First-principles data

Calculations on Zr<sub>i</sub> diffusion in Si<sub>2</sub>N<sub>2</sub>O (#36) (path: the lowest for long-range travel along one line, charge +2) with DFT-r2SCAN (remark: the supercell may bias an open shell's anisotropy; not checked against measurements) yield a slope of migration energy vs. tensile biaxial strain in the (001) plane of -82 meV/% and a change in migration barrier per unit tensile strain, uniaxial stress along [100] of -14 meV/%.

Calculations on Ta<sub>i</sub> diffusion in zircon-type ZrSiO<sub>4</sub> (path: the lowest for long-range travel along one line, charge +2) with DFT-r2SCAN (remark: the supercell may bias an open shell's anisotropy; not checked against measurements) yield a slope of migration energy vs. tensile biaxial strain in the (001) plane of -111 meV/%, a smallest signed change in migration barrier per unit tensile strain over all orientations, uniaxial stress along [100] of -58 meV/% and an upper limit over orientations of the slope of hopping barrier versus tensile strain, uniaxial loading along [100] of -49 meV/%.